[rev-vdW-DF2] monoclinic IrSi(010) surface [P2₁/c, no. 14], 20.5 Å film (remark: doubtful: it includes the strain energy of another functional's geometry): specific surface energy = 2.28 J/m^2
[DFT-HSE06] TiNbO4 [Pmma], (100) surface, 5.8 Å film (remark: doubtful: it includes the strain energy of another functional's geometry): specific surface energy = 0.18 J/m^2
[SOGGA] tetragonal MgLaPd₂Zn(100) surface [I-4m2, no. 119], 4.0 Å film (remark: doubtful: it includes the strain energy of another functional's geometry): specific surface energy = 1.18 J/m^2
[DFT (LDA)] monoclinic Cu₂In₂Sb(010) surface [C2/m, no. 12], 11.5 Å film (remark: doubtful: it includes the strain energy of another functional's geometry): specific surface energy = 0.80 J/m^2
[r²SCAN+D3(BJ)] tetragonal AlSb(100) surface [P4₂/mnm, no. 136], 11.2 Å film: specific surface energy = 0.52 J/m^2
[PET-MAD-S 1.6 (machine-learned potential)] orthorhombic BaCaGe(100) surface [Pnma, no. 62], 8.5 Å film: specific surface energy = 0.85 J/m^2
[HSEsol] AuCu3-type YbTl₃(111) surface, 8.2 Å film (remark: doubtful: it includes the strain energy of another functional's geometry): specific surface energy = 0.58 J/m^2
[PET-MAD-S 1.6 (machine-learned potential)] tetragonal Cd₂SPo(110) surface [I-42d, no. 122], 6.7 Å film: specific surface energy = 0.36 J/m^2